Calculated properties

| compound | case | functional | remark | energy of reaction with all species adsorbed separately [eV] |
|---|---|---|---|---|
| dissociation of adsorbed RuH(PF2)(PF3)2 into adsorbed Ru(PF2)(PF3)2 and H on Ru(0001) | - | rev-vdW-DF2 | this method puts whole depositions too far uphill | 0.04 |
| the reaction CH3OH* → CH2OH* + H* on Mo(110) precovered with 2.7 CH2CHCH2 per nm² | 1.12 nm² cell | optB88-vdW//rev-vdW-DF2 | not checked against measurements | -0.30 |